r2SCAN+rVV10 predicts that a 4-atom Al cluster on bare monoclinic HfO2(-111) (lowest heaped or upright form) has a shortest Al-Al distance within the cluster of 2.49 Å, a shortest distance to a surface O atom of 1.81 Å, a net Hirshfeld spin moment on the cluster of 0.1 μB and an adhesion energy against the free cluster frozen in this shape (positive if bound) of 4.92 eV.
B2GP-PLYP-D3(BJ)//ωB97X-D3(BJ) predicts that the gas-phase dissociative electron attachment e⁻ + MoCp → Mo + Cp⁻ (remark: not checked against measurements) has a thermochemical threshold energy at 0 K of 0.65 eV.
HSE06-D3(BJ)//r2SCAN+rVV10 predicts that MoO2Cl2 adsorbed on a full inhibitor layer of butanoic acid (bound by nPrCOOH + OH* → C4H7O2* + H2O; 4.5 per nm²) on a-Al2O3 with a surface OH coverage of 7.2 per nm² (cell footprint 1.11 nm²) (remark: not checked against measurements; one patch of a glass that a learned potential made; the slab has a lower form) has a molecular adsorption energy (negative if bound) of -0.54 eV.
r2SCAN on r2SCAN+rVV10 geometries predicts that intact adsorbed RuO4 on bare (111)-oriented rhodium surface (1.01 nm⁻² coverage) (remark: partly dissociated, with a bond stretched by over 18%; at best metastable, as a reacted form is lower) has a work function with the adsorbate of 5.63 eV.
PBE0-D3(BJ)//ωB97X-D3(BJ) predicts that the gas-phase dissociative electron attachment e⁻ + SiCl3(NMe2) → SiCl2(NMe2) + Cl⁻ (remark: not checked against measurements) has a thermochemical threshold energy at 0 K of 1.09 eV.
LAK on r2SCAN geometries gives an O atom (neighbours Ga at 1.88 Å (which has 4 O), In at 2.11 Å (5 O), In at 2.14 Å (5 O); 2.93 Å from the defect) at an O vacancy (charge +1; the missing O was bonded to 4 In; nearest metals In at 2.2 Å, In at 2.3 Å, In at 2.3 Å, Ga at 3.3 Å and Ga at 3.6 Å) in amorphous In-Ga mixed oxide with a molar In-to-Ga ratio of 1:2 (remark: not checked against measurements; a learned potential made the glass; it may ionize in a larger cell; this form is never the stable one in HSE06) an isotropic ¹⁷O hyperfine coupling of -96.0 MHz, a principal ¹⁷O hyperfine value (smallest in size) of -84.0 MHz, a principal ¹⁷O hyperfine value (middle in size) of -85.0 MHz and a principal ¹⁷O hyperfine value (largest in size) of -119 MHz.
ωB97M-V//ωB97X-D3(BJ) predicts that the product-side complex on the gas-phase ligand-exchange pathway from TaCl5 + AlH3 to TaHCl4 + AlH2Cl (S = 0) (remark: not checked against measurements) has an enthalpy at 298 K relative to the separated reactants of -155.7 kJ/mol.
r2SCAN-D4//ωB97X-D3(BJ) gives the product complex of the gas-phase silylation Rh(C2H4)2(acac) + Si2H6 → Rh(C2H4)2(SiH3) + SiH3OC(CH3)(CHC(CH3)(O)) (singlet; acac: acetylacetonate) (remark: not checked against measurements) an enthalpy at 298 K relative to the separated reactants of -118.2 kJ/mol.
DFT (r2SCAN) predicts that O interstitial in amorphous InGaZnO4 (site hosting a peroxide anion at net defect charge 0, cation–O distances 1.95 and 2.06 Å (both Zn) for one atom, 1.90 Å (Ga) and 2.32 Å (In) for the other) (remark: a learned potential made the glass; not checked against measurements, and a related check on crystals missed; the RPA puts such levels lower in energy; one site in one model) has a transition level below conduction band (0/-2) of 0.62 eV.
HSE06 band edges on the r2SCAN+rVV10 line-up gives the Pt(111)/wz-Al0.67Sc0.33N(0001)/Pt(111) heterostructure under short-circuit conditions (10 cation monolayers, chemically ordered with zigzag rows of the minor cation, single-domain state, abrupt contacts to fcc Pt strained onto the film) (remark: this method missed its lab check) an electron barrier (interface that the polarization points away from) of 2.22 eV, an electron barrier (interface that the polarization points toward) of 2.54 eV, a hole barrier (interface that the polarization points away from) of 2.02 eV and a hole barrier (interface that the polarization points toward) of 1.70 eV.
ωB97M-V//ωB97X-D3(BJ) predicts that the reaction GaH3(C2H4)(g) + e⁻ → GaH2(C2H4)(g) + H⁻(g) (remark: not checked against measurements) has a thermochemical threshold energy at 0 K of 2.23 eV.
transition-state theory with Eckart tunneling on CCSD(T)//ωB97X-D3(BJ) gives the gas-phase reaction WF6 + H2O2 → W(OOH)F5 + HF (remark: the same calculation in ωB97M-V missed its lab check on rates; its basis overbinds saddles with such heavy atoms, so the barrier is probably too low) a log10 of the rate constant in cm³ molecule⁻¹ s⁻¹ (100 °C, high-pressure limit) of -24.7, a log10 of the rate constant in cm³ molecule⁻¹ s⁻¹ (200 °C, high-pressure limit) of -22.4, a log10 of the rate constant in cm³ molecule⁻¹ s⁻¹ (300 °C, high-pressure limit) of -20.8 and a log10 of the rate constant in cm³ molecule⁻¹ s⁻¹ (400 °C, high-pressure limit) of -19.7.
DFT (r2SCAN) gives an In atom (bonded to 4 O and 1 H; to 5 O without the defect; 2.03 Å from the defect) at an O vacancy holding one H (charge -1; as H on metal; the missing O was bonded to 4 In; nearest metals Ga at 1.6 Å, In at 2.2 Å, In at 2.3 Å, In at 2.6 Å and In at 3.7 Å) in amorphous In-Ga oxide (In:Ga = 3:1) (remark: not checked against measurements; a learned potential made the glass; it may ionize in a larger cell; metals trap two of the electrons, and in HSE06 such forms are almost never as stable as charge +1; without the cell's charged background, about 0.2 eV higher per unit of positive charge; with the core hole its sign may differ) an initial-state In 1s binding-energy shift (relative to its element's mean in the defect-free film) of 0.53 eV and an initial-state In 1s binding-energy shift (relative to the same atom without the defect) of 0.29 eV.
transition-state theory on ωB97M(2)//PBE0-D3(BJ) gives the gas-phase reaction Ge(NEtMe)4 + HF → GeF(NEtMe)3 + HNEtMe (remark: not checked against measurements; the reactants first form a complex; the barrier from the reactants' complex may be much higher) a log10 of the rate per molecule in s⁻¹ under 100 Pa of the co-reactant (200 °C) of 2.6, a log10 of the rate per molecule in s⁻¹ under 100 Pa of the co-reactant (300 °C) of 2.6 and a log10 of the rate per molecule in s⁻¹ under 100 Pa of the co-reactant (400 °C) of 2.6.
optB88-vdW//rev-vdW-DF2 predicts that loss of one F atom from adsorbed SiF3 to the surface, forming SiF2* and F*, on Si-terminated WSi2(112) in the tetragonal phase (remark: not checked against measurements) has a reaction energy (each species adsorbed separately) of -0.01 eV.
transition-state theory on HSE06-D3(BJ)//r2SCAN+rVV10 gives the reaction SiH3CH3(g) → SiH2CH3* + H* (dissociative adsorption) at the two atoms of one dimer (bare Si and bare Si) on clean Si(001)-2×1, with one Ga atom just under the site (2.36 nm² cell) (remark: r2SCAN+rVV10 missed its lab check on barriers) a log10 of the rate of crossing the barrier in s⁻¹ (from the gas at 1 Torr, per free site, 400 °C) of 3.7, a log10 of the rate of crossing the barrier in s⁻¹ (from the gas at 1 Torr, per free site, 600 °C) of 3.3, a log10 of the rate of crossing the barrier in s⁻¹ (from the gas at 1 Torr, per free site, 800 °C) of 3.1, a log10 of the rate of crossing the barrier in s⁻¹ (from the gas at 1 Torr, per free site, 1000 °C) of 3.0, a log10 of the rate constant of crossing the barrier in s⁻¹ (from the adsorbed state, 400 °C) of 9.3 and a log10 of the rate constant of crossing the barrier in s⁻¹ (from the adsorbed state, 600 °C) of 10.0.